First-principles data

formula	case	theory	remark	total-energy change for uptake of that oxygen atom by the electrode [eV]
a shorted capacitor of polar (Pca21) Hf0.5Zr0.5O2 (001) between O-ended RuO2(100) electrodes	8 cation planes thick, ordered alloy, rutile RuO2 strained to fit the film, abrupt single-domain model, polarization counted from cubic fluorite, polarized from bottom to top, with one O moved from the film's outermost layer into the electrode at the bottom interface, one per 79 Å², neutral cell	LDA on r2SCAN+rVV10 geometries	not checked against measurements; includes a change in the film far from the defect; an unfinished lab check has two electrodes in the wrong order; the film became distorted at an interface	3.90
MFM capacitor at V = 0 (film: Pca21 Hf<sub>0.5</sub>Zr<sub>0.5</sub>O<sub>2</sub> (001), both electrodes: Mo (110))	8 cation planes thick, ordered alloy, bcc Mo strained to fit the film, abrupt single-domain model, polarization counted from cubic fluorite, polarized from bottom to top, with one O moved from the film's outermost layer into the electrode at the bottom interface, one per 79 Å², neutral cell	RPBE on r2SCAN+rVV10 geometries	not checked against measurements; the moved atom left the layer that it was put in; an unfinished lab check has two electrodes in the wrong order	2.44
(001)-oriented polar orthorhombic Hf<sub>0.5</sub>Zr<sub>0.5</sub>O<sub>2</sub> (space group Pca2_1) between short-circuited titanium-terminated TiN(111) electrodes	8 cation planes thick, ordered alloy, rock-salt TiN strained to fit the film, abrupt single-domain model, polarization counted from cubic fluorite, polarized from bottom to top, with one O moved from the film's outermost layer into the electrode at the bottom interface, one per 79 Å², neutral cell	r2SCAN+rVV10	not checked against measurements; an electrode reconstructed; the vacancy moved or changed its form; the defect is spread over several sites; an unfinished lab check has two electrodes in the wrong order; the film became distorted at an interface	0.42